Computed values

BiIr4Sb3Se4 [#146]
functional: HSEsol
remark: doubtful: it includes the strain energy of another functional's geometry
mixing energy relative to IrBiSe and IrSbSe in the P213 structure: 4.642 meV atom⁻¹